First-principles data

orthorhombic (Pca2_1) ZrO2(001) ferroelectric capacitor with Ti-terminated TiN(111) electrodes at zero bias, 8 cation planes thick, rock-salt TiN strained to fit the film, abrupt single-domain model, polarization counted from cubic fluorite, with 1/2 N added for each outermost cation at its top interface, polarized away from the top interface
functional: r2SCAN+rVV10
remark: not checked against measurements; a band edge is near the Fermi level in r2SCAN+rVV10, so carriers may spill into the film; electrons in the film probably pin an interface's barrier; a band edge is near the Fermi level in r2SCAN+rVV10, so carriers may spill into the film in the reference capacitor; electrons in the film probably pin an interface's barrier in the reference capacitor
top-interface n-type SBH change from its stoichiometric value: 0.09 eV

a shorted capacitor of polar (Pca21) Hf0.5Zr0.5O2 (111) between Ir(111) electrodes, 6 cation planes thick, ordered alloy, fcc Ir strained to fit the film, abrupt single-domain model, polarization counted from cubic fluorite, with 1/2 N added for each outermost cation at its top interface, polarized away from the top interface
functional: TASK on r2SCAN+rVV10 geometries
remark: not checked against measurements
top-interface n-type SBH change from its stoichiometric value: 0.77 eV

a shorted capacitor of polar (Pca21) Hf0.5Zr0.5O2 (001) between Ti-ended TiN(111) electrodes, 8 cation planes thick, ordered alloy, rock-salt TiN strained to fit the film, single domain, polarization counted from cubic fluorite, with Sn in place of all the outermost cations at its top interface, polarized toward the top interface
functional: r2SCAN+rVV10
remark: not checked against measurements; an interface reacted; the reference film became distorted at an interface
top-interface n-type SBH change from its stoichiometric value: 1.37 eV

Rh(111)/Pca2_1-Hf0.5Zr0.5O2(111)/Rh(111) junction in short circuit, 6 cation planes thick, ordered alloy, fcc Rh strained to fit the film, abrupt single-domain model, polarization counted from cubic fluorite, with 1/2 O removed and 1/2 F added for each outermost cation at its top interface, polarized toward the top interface
functional: RPBE on r2SCAN+rVV10 geometries
remark: not checked against measurements
top-interface n-type SBH change from its stoichiometric value: -0.15 eV

a shorted capacitor of wurtzite Al0.67Sc0.33N (0001) between Ti-ended TiN(111) electrodes, 8 cation planes thick, ordered alloy with zigzag chains of the rarer cation, rock-salt TiN strained to fit the film, single domain, with Si in place of all the outermost cations at its top interface, polarized toward the top interface
functional: LDA on r2SCAN+rVV10 geometries
remark: not checked against measurements; the electrode is strained by up to 5.6%
top-interface n-type SBH change from its stoichiometric value: 0.10 eV

polar tetragonal (P4mm) BaTiO3(001) slab between the (001) faces of two short-circuited platinum electrodes, 17 cation planes thick, ending in TiO2, fcc Pt strained to fit the film, abrupt single-domain model, with Nb in place of all the outermost cations at its top interface, polarized toward the top interface
functional: r2SCAN+rVV10
remark: not checked against measurements; carriers spilled into the film in r2SCAN+rVV10, so barriers and fields reflect a pinned band edge, not the interface in the reference capacitor
top-interface n-type SBH change from its stoichiometric value: 1.00 eV

short-circuited Mo(110)/Hf0.5Zr0.5O2(001)/Mo(110) capacitor with a polar Pca2_1 film, 8 cation planes thick, ordered alloy, bcc Mo strained to fit the film, abrupt single-domain model, polarization counted from cubic fluorite, with Sr in place of all the outermost cations and 1 O removed for each outermost cation at its top interface, polarized away from the top interface
functional: PBEsol on r2SCAN+rVV10 geometries
remark: not checked against measurements
top-interface n-type SBH change from its stoichiometric value: 0.65 eV